Calculations on Ag5In in C2/m with PET-OMat-S (machine-learned potential) yield a Voigt–Reuss–Hill shear modulus of 19.00 GPa, an E_VRH of 52.84 GPa, a VRH Poisson's ratio of 0.391, a longitudinal wave velocity of the polycrystalline aggregate of 3.299 km s⁻¹, a transverse wave speed c_T in a polycrystalline solid of 1.396 km s⁻¹ and an elastic-constant Debye temperature T_D of 177.4 K.
Calculations on Ga4Al2AsSb5 in P3m1 with SevenNet-0 (machine-learned potential) yield a Voigt–Reuss–Hill shear modulus of 17.84 GPa, an E_VRH of 47.29 GPa, an elastic stiffness constant C11 of 70.60 GPa, an elastic stiffness constant C12 of 33.38 GPa, an elastic stiffness constant C13 of 31.14 GPa and an elastic stiffness constant C33 of 73.53 GPa.